zinc tungsten molybdenum nitride (Zn₂WMoN₄) in P6̄m2; r2SCAN+SOC; orientationally averaged effective hole mass (harmonic average): 0.742 m_e
SrScAs in I4/mmm; HSE06 (remark: doubtful: it includes the strain energy of another functional's geometry); ΔHf: -1.0 eV per atom
W-Mo compound W₄Mo₅ in I4/mmm, vanadium-for-W substitution, 12.5% V doping; r2SCAN; lattice parameter along the a axis: 9.439 Å; lattice parameter c: 3.152 Å; mean dopant–neighbour distance over the 8 closest atoms: 2.715 Å; per-atom volume change ΔV/V0: -0.983 %
Y-Zn-Sn compound Y₄Zn₃Sn in R3̄m, (101̄0) surface, film 4.4 angstroms in thickness; HSE06 (remark: doubtful: it includes the strain energy of another functional's geometry); surface energy σ: 1.1 J/m^2
MgCu2Se2, (11-20) film, about 8 Å thick (on the ordered crystal's own axes), with Te for the outermost Se; LDA; CBM depth below vacuum: 4.1 eV
Mg-Cu compound MgCu₂ in P6₃/mmc; r2SCAN-L; density of states within about 0.4 eV of the Fermi energy: 0.374 states/eV per atom
YScPd4Sn2 in R-3m, Sb substituting for Sn, 1 in 8; SCAN+rVV10 (remark: doubtful: it includes the strain energy of another functional's geometry); substitutional energy: 0.0 eV
Pt-Ag compound Pt₇Ag₅ in P2/m; HSE12s; theoretical electronic band gap: 0.0 eV
HfZr4TiN6 in P3m1, neutral N vacancy (site 6 of 6), 36-atom cell, from the pure elements; PET-MAD-S 1.6 (machine-learned potential); defect formation enthalpy ΔHf: 3.2 eV
Rh-Ag-Sn compound Rh₂AgSn₄ in R3̄m; HSE06; density of states within about 0.4 eV of the Fermi energy: 0.331 states/eV per atom
silver bismuth zirconium sulfide (Ag₃Bi₃ZrS₈) in R3̄m; MACE-MPA-0 (machine-learned potential); elastic stiffness c44: 5.14 GPa; ν (Hill average): 0.388; longitudinal wave velocity of the polycrystalline aggregate: 3.283 km s⁻¹; polycrystalline transverse sound velocity: 1.407 km s⁻¹; elastic Debye temperature θD: 164.8 K
CsRb3Au4 in R-3m, (11-20) surface, 11.5 Å film; PBEsol; ionization potential: 2.5 eV
Ru-Ir compound Ru₅Ir in P6̄2m, (101̄0) surface, film 16.2 angstroms in thickness; PBEsol; surface energy σ: 3.9 J/m^2
Cr₂Cu₂S₆Sb in C2/m; r2SCAN; compression modulus: 61 GPa
BeZn4Te5 in R3m, Bi substituting for Zn (site 3 of 4), 1 in 16; r2SCAN+D3(BJ) (remark: doubtful: the moment doesn't fit the electron count, so bands are partly filled on this k-mesh); net spin magnetization integrated over the cell: 0.575 Bohr magnetons; largest atomic spin magnetic moment: 0.202 Bohr magnetons
As₃PS₄Y₈ in R3̄m, As(S) (q = 0) (site 2 of 2), 32-atom simulation cell, with respect to the elemental phases; optPBE-vdW (remark: doubtful: it includes the strain energy of another functional's geometry); defect formation enthalpy ΔHf: 1.2 eV
Ti2NbPt3 in Imma, (001) surface, 11.8 Å film; PBEsol; surface energy σ: 2.6 J/m^2
lead cadmium sulfide (PbCd₃S₄) in Cm, Se(S) (next to 3 Cd), 1-in-16 replacement; HSE06; theoretical widest gap in the density of states around EF: 2.074 eV; theoretical electronic gap between occupied and empty levels: 2.074 eV
CaPtAl2, (11-20) film, about 9 Å thick (on the ordered crystal's own axes), with Mg for the outermost Al; r2SCAN; work function Φ: 3.6 eV
calcium peroxide, (001)-oriented film, around 14 Å in thickness; HSE06; theoretical smallest valence-to-conduction band gap at the same k-point: 4.140 eV
Cd₂SSe₂Zn in Cmc2₁, Mg(Zn), 1-in-6 replacement; r2SCAN+D3(BJ) (remark: doubtful: it includes the strain energy of another functional's geometry); substitutional energy: -1.3 eV
Mg-Nb-Os-Ga compound MgNbOsGa in F4̄3m; r2SCAN; ΔHf: -0.3 eV per atom
Ca3AuSn3Ge2 in P31m, neutral Sn vacancy, 27-atom cell; LDA; density of states within about 0.4 eV of the Fermi energy: 0.372 states/eV per atom
Ti-Al compound Ti₄Al₅ in I4/mmm, (110) surface, film 6.1 angstroms in thickness; HISS; work function Φ: 4.4 eV
Sr3Ca15Bi2Te16 in P1, close pair; HSE06 (remark: doubtful: it includes the strain energy of another functional's geometry); pair interaction energy (negative = attractive): -1.398 eV
zirconium tin nitride (Zr₅Sn₃N) in P6₃/mcm, V(Zr) (q = 0) (8-fold site), supercell of 36 atoms; r2SCAN; average outward breathing displacement of the defect's nearest neighbours: -0.092 Å; largest atomic shift in the host crystal: 0.102 Å
CNTaTi in R3m; PBEsol+DMFT; largest local d moment surviving at long times in the paramagnet: 0.035 Bohr magnetons; maximum instantaneous local moment of a d shell: 1.502 Bohr magnetons
sulvanite-type copper tantalum telluride, P(Te), 1-in-16 replacement; PBEsol; substitutional energy: 0.8 eV
Sc-Pt-Ni-Sn compound ScPtNiSn in F4̄3m, V(Sn) (q = 0), 32-atom simulation cell, with respect to the elemental phases; BEEF-vdW (remark: doubtful: it includes the strain energy of another functional's geometry); defect formation enthalpy ΔHf: 2.0 eV
Ca-Mg-La compound CaMgLa₂ in P4/mmm, (110) surface, film 5.7 angstroms in thickness; WC (remark: doubtful); density of states within about 0.2 eV of the Fermi energy: 1.269 states/eV per atom
rubidium silver iodide (RbAgI₂) in I4̄m2, (100) surface, film 9.0 angstroms in thickness; r2SCAN; ionization potential: 5.5 eV
BaSiSe3 in C2/m; r2SCAN+SOC (remark: doubtful: it includes the strain energy of another functional's geometry); ΔHf: -1.3 eV per atom